Computed values

formula	case	functional	remark	highest filled level relative to the wurtzite film's (aligned at the anions) [eV]	lowest empty level relative to the wurtzite film's (aligned at the anions) [eV]
layered hexagonal (held flat) GaN with Zn on 8.33% of the cation sites and Si on 8.33% of the cation sites	clamped to the wurtzite phase's (0001) plane at 0% biaxial strain, one quasi-random Ga40Zn4Si4N48 cell	HSE06 on r²SCAN+rVV10 geometries	not checked against measurements	0.08	0.13